formula; system; functional; remark; result
bare a-InGaZnO4 surface; "Si atom (in H8NSi3; bonded to 2 H and N, and to O of the surface) of reacted trisilylamine (split into H8NSi3 (on O and Zn) and H (on Ga)), coverage = 0.86/nm2"; HSE06 ΔSCF on r2SCAN+rVV10 geometries; "its lab check passed, but had no case like this; one small patch, and a learned potential made the glass; other products may be lower"; Si 2p3/2 XPS peak position on a binding-energy scale zeroed at the adsorbate-free surface's vacuum level and calibrated with one measured line 107.76 eV
the aqueous cleavage of the Si-H bond of Si(SiH3)(NH2)(OH)-H (a cluster model of silicon with nitrogen) by water; 3 further explicit waters, in pure water, associative path; ωB97M-V/SMD//B3LYP-D4; this method missed its lab check; "reactant complex (RC) electronic energy relative to infinitely separated reactants -33.7 kJ mol⁻¹; electronic energy of the first saddle point (Si–O bond making with 2 H transfers) relative to the separated-reactant asymptote 13.4 kJ mol⁻¹; electronic energy ΔE of the addition intermediate referenced to the free reactants -59.4 kJ mol⁻¹; electronic energy of the second transition state relative to the separated reactants (Si-H breaks and 2 H transfers) 35.0 kJ/mol; relative electronic energy of the product complex (separated reactants set to zero) -122.4 kJ mol⁻¹"